Computed values

When Pd5CrP (P4/mmm) is calculated with r²SCAN, the C11 is 236 GPa, the C12 is 167 GPa, the C13 is 120 GPa, the C33 is 256 GPa, the C44 is 56.1 GPa and the C66 is 103 GPa.

We ran r²SCAN on Mg2Rh3Sb2 (R3m) and found that its C11 is 233 GPa, its C12 is 91.1 GPa, its C13 is 82.3 GPa, its C33 is 218 GPa, its C44 is 64.8 GPa and its C14 is 2.0 GPa.

We ran r²SCAN on AlIn2MnS6 (C2/c) and found that its C11 is 109 GPa, its C12 is 45.3 GPa, its C13 is 41.9 GPa, its C22 is 138 GPa, its C23 is 51.4 GPa and its C33 is 110 GPa.

We ran r²SCAN on Ca2PdSn2 (C2/m) and found that its C46 is 2.6 GPa.

We ran r²SCAN on Ag2Sr2F7 (C2/m) and found that its C44 is 0.7 GPa, its C55 is 10.0 GPa, its C66 is 4.5 GPa, its C15 is -13.6 GPa, its C25 is 5.7 GPa and its C35 is -4.6 GPa.

When MgAu8Al2 (C2/m) is calculated with r²SCAN, the C44 is 35.6 GPa, the C55 is 15.3 GPa, the C66 is 43.7 GPa, the C15 is 6.8 GPa, the C25 is 10.3 GPa and the C35 is 2.4 GPa.

When SrPtZnAl2 (I4mm) is calculated with r²SCAN, the C11 is 112 GPa, the C12 is 46.2 GPa, the C13 is 61.6 GPa, the C33 is 118 GPa, the C44 is 46.0 GPa and the C66 is 28.2 GPa.

We ran r²SCAN on Rh7Ba3Si2 (R-3m) and found that its C11 is 150 GPa, its C12 is 48.3 GPa, its C13 is 77.3 GPa, its C33 is 179 GPa, its C44 is 31.0 GPa and its C14 is 8.9 GPa.

When Sc3CS2 (Immm) is calculated with r²SCAN, the C44 is 79.1 GPa, the C55 is 98.1 GPa and the C66 is 79.7 GPa.

We ran r²SCAN on Ga3AuZr2 (Cm) and found that its C11 is 197 GPa, its C12 is 112 GPa, its C13 is 61.9 GPa, its C22 is 185 GPa, its C23 is 123 GPa and its C33 is 201 GPa.

When Al5Cu5Ca2 (Pmmm) is calculated with r²SCAN, the C11 is 194 GPa, the C12 is 52.2 GPa, the C13 is 61.3 GPa, the C22 is 163 GPa, the C23 is 48.3 GPa and the C33 is 151 GPa.

We ran r²SCAN on La8Au2Ga (C2/m) and found that its C11 is 64.6 GPa, its C12 is 17.7 GPa, its C13 is 25.8 GPa, its C22 is 57.9 GPa, its C23 is 31.5 GPa and its C33 is 51.7 GPa.

When RhTi4S8 (C2/m) is calculated with r²SCAN, the C11 is 122 GPa, the C12 is 44.0 GPa, the C13 is 39.0 GPa, the C22 is 164 GPa, the C23 is 43.3 GPa and the C33 is 163 GPa.

We ran r²SCAN on PdCoLa2N (P4/mmm) and found that its C11 is 167 GPa, its C12 is 66.3 GPa, its C13 is 51.1 GPa, its C33 is 251 GPa, its C44 is 21.8 GPa and its C66 is 42.8 GPa.

When In5Fe2Ti4 (P2/m) is calculated with r²SCAN, the C46 is 1.4 GPa.

We ran r²SCAN on BiZnTi4 (Cmmm) and found that its C44 is 99.0 GPa, its C55 is 2.2 GPa and its C66 is 83.0 GPa.